First-principles data

Calculations on the Cl_O–N_O center in corundum (Al2O3) (charge +1, spin 1/2, about C1 symmetry, nucleus: Al with 5 O at 1.87 to 1.99 Å and 1 N at 1.93 Å, 1.93 Å from the atom with the most spin) with hybrid DFT (HSE06) yield a ²⁷Al nuclear quadrupole coupling constant (NQCC) of -4.28 MHz, an EFG asymmetry parameter η of 0.54, a net unpaired spin inside the atomic Voronoi polyhedron of 0.002 electrons, a site-projected net spin of s character (PAW sphere) of -0.002 electrons, a l = 1 component of the spin population in the atom's PAW sphere of -0.003 electrons and a d-projected spin magnetization within the atom's PAW sphere of 0.001 electrons.

With DD-PBE0 on HSE06 geometries, we obtain for Mg on Al's site next to Si on Al's site in wurtzite AlN (P63mc) (charge +1, spin 1/2, about C1 symmetry, nucleus: Al with 4 N at 1.86 to 1.91 Å, 1.9 Å from the atom with the most spin) (remark: the sign means little, as η is near 1) a ²⁷Al nuclear quadrupole coupling constant (NQCC) of -4.61 MHz.